Task: estimate the HSE06 result for Si(O) (site 3 of 5) in B-type Y₂O₃ (1/27 substitution).
Answer: unit-cell parameter a 14.18 Å, lattice parameter b 3.480 Å, lattice parameter c 8.668 Å and ΔV_atom/V_atom 3.050 %